First-principles data

formula  space group  functional  heat of formation [eV/atom]
AsBa$_{4}$Sb$_{3}$Y$_{4}$  Amm2  PBEsol  -0.9